crystal	symmetry	system	functional	result
BaNi2Al2O7	P-1	-	DFT (r2SCAN)	net moment 0.0 μB per atom
Al₅P₂As₃	I4̄m2, #119	-2% [100] uniaxial strain	GFN1-xTB (tight binding)	volume 21 Å³ per atom